Ag₂AuSb₄ (space group C2/m, #12) by PBEsol -> mean distance from the Sb site to its first shell of neighbours 3.078 Å
GdO₂SSb (space group Cm, #8) by PBEsol -> mean distance from the Sb site to its first shell of neighbours 2.228 Å